First-principles data

Formula, System, Functional, Remark, Mean in-plane stress (positive if tensile) [GPa], Imposed biaxial strain (positive if tensile) [%]
Ca-alloyed SrTiO3 perovskite with 4 Ca on the Sr sublattice per 8 formula units, "one quasi-random cell, (001) film clamped to the lattice of SrVO3, space group Pm", DFT-LDA, not checked against measurements; for one orientation of the dopants, -4.0, -1.21